Calculations on ScZr2Se3 (space group P-3m1) with r2SCAN yield an energy of formation of -1.4 eV per atom.

With r2SCAN, we obtain for ThIrSn (space group P-62m) an energy of formation of -1.0 eV per atom.

Calculations on La4Hf3O12 (space group R-3) with r2SCAN yield an energy of formation of -3.8 eV per atom.

Calculations on CuZnPS4 (space group I-4) with HSE06 yield an energy of formation of -0.5 eV per atom.

Calculations on Pb2MgWO6 (space group R-3) with r2SCAN yield an energy of formation of -2.1 eV per atom.

Calculations on Li7TaO4F4 (space group I4/mmm) with r2SCAN yield an energy of formation of -2.9 eV per atom.

Calculations on filled skutterudite SrOs4Sb12 with r2SCAN yield an energy of formation of -0.2 eV per atom.

Calculations on Y2P (space group R-3m) with r2SCAN yield an energy of formation of -1.2 eV per atom.